{"formula": "Hf8GaN4", "sg": "No. 87", "xc": "MACE-MPA-0 (machine-learned potential)", "remark": "without LO-TO splitting", "highest-frequency Γ mode without LO–TO splitting [cm^-1]": 468}
{"formula": "MgZn4S4Se", "sg": "No. 44", "xc": "AM05", "conduction-band effective mass [m_e]": 0.17}
{"formula": "PbBi3O7", "sg": "C2221", "xc": "PBEsol", "atomic volume [Å^3/atom]": 15.1}
{"formula": "NbCo3Al2", "sg": "No. 123", "xc": "r2SCAN", "atomic volume [Å^3/atom]": 12.1}
{"formula": "CCl2Se4", "sg": "No. 33", "xc": "PET-OMat-S+D3(BJ) (machine-learned potential)", "atomic volume [Å^3/atom]": 24.9}
{"formula": "Cu2HgSiSeS2Te", "sg": "Cm", "case": "+2% uniaxial strain along [001]", "xc": "r2SCAN+D3(BJ)+SOC", "conduction-band effective mass [m_e]": 0.15}
{"formula": "SiGe4C3", "sg": "No. 121", "case": "+1.5% biaxial strain parallel to (100)", "xc": "rSCAN", "calculated min. direct gap [eV]": 0.534}
{"formula": "Ag5Au2", "sg": "No. 139", "xc": "r2SCAN", "elastic tensor component C33 [GPa]": 137.2, "elastic tensor component C44 [GPa]": 43.34, "isotropic Poisson ratio (VRH)": 0.384, "longitudinal acoustic velocity (polycrystalline average) [km/s]": 3.468, "vt (polycrystal) [km/s]": 1.504, "ΘD (elastic) [K]": 195.4}